Task: estimate the DFT-r2SCAN result for TaC (10-12) (P63/mmc).
Answer: surface energy 2.6 J m-2
As measured, TaC (phase not stated) has a mean surface energy of 1.29 J/m² (1373 K).

Q: What does r2SCAN+rVV10 give for HgZn2Be7Te10 (101) (C2)?
A: The surface energy is 0.5 J m-2.

Task: estimate the DFT-r2SCAN result for the (041) surface of YB2C3 (Cmmm).
Answer: surface energy 1.8 J m-2

Q: What does r2SCAN+rVV10 give for NbMo2Tc3 (02-21) (P-3m1)?
A: The surface energy is 3.3 J m-2.

Q: What does DFT-r2SCAN give for AlB2-type CaB2 (21-30)?
A: The surface energy is 1.0 J m-2.

Task: estimate the DFT-r2SCAN result for NaNiF5 (111) (P212121) (spin polarization neglected) (remark: perhaps lowered by a distortion).
Answer: surface energy 0.4 J m-2

Task: estimate the r2SCAN+rVV10 result for CsIO3 (10-14) (R3m).
Answer: surface energy 0.4 J m-2

Task: estimate the r2SCAN+rVV10 result for the (100) surface of ZrSn2Se4 (C2/m).
Answer: surface energy 0.2 J m-2

Q: What does r2SCAN+rVV10 give for BeSi2CN2 (116) (I-4m2)?
A: The surface energy is 3.0 J m-2.

Q: What does DFT-r2SCAN give for the (100) surface of CaMo2O7 (P21)?
A: The surface energy is 0.1 J m-2.

Q: What does DFT-r2SCAN give for Zr3Ta2Ge3 (11-22) (P63/mcm)?
A: The surface energy is 2.0 J m-2.

Task: estimate the DFT-r2SCAN result for P2O5 (11-20) (P321).
Answer: surface energy 0.2 J m-2

Task: estimate the DFT-r2SCAN result for InCl (131) (Cmcm) (remark: perhaps lowered by a distortion).
Answer: surface energy 0.1 J m-2

Q: What does DFT-PBEsol give for the (10-17) surface of CrB2 (R-3m) (no spin)?
A: The surface energy is 3.2 J m-2.

Q: What does r2SCAN+rVV10 give for Li2Sn2Te3 (01-12) (R-3m)?
A: The surface energy is 0.4 J m-2.

Task: estimate the DFT-r2SCAN result for Al2Nb6O11 (10-11) (P-3m1) (remark: may be polar).
Answer: surface energy 1.8 J m-2